Computed values

At the LAK level, tetragonal TiSnO₄ [I-4m2, No. 119] (remark: doubtful: it includes the strain energy of another functional's geometry) shows a mixing enthalpy with respect to I41/amd TiO₂ and I41/amd SnO₂ of 28.71 meV atom⁻¹.